{"formula": "post-perovskite ferric oxide (011)", "case": "top layer O, then O and O, from the bulk band edges", "xc": "HSE06", "electron affinity [eV]": 5.3, "expt.": "Fe2O3 (α, R-3c): electron affinity 4.5 eV"}
{"formula": "HfO2", "sg": "Pca21", "case": "F on O's site", "xc": "HSE06", "metastable transition level ε(+/0) measured from the VBM [eV]": 5.64, "metastable transition level ε(+/0) measured down from the CBM [eV]": 0.44, "metastable transition level ε(0/−) measured from the VBM [eV]": 5.39, "metastable transition level ε(0/−) measured down from the CBM [eV]": 0.70}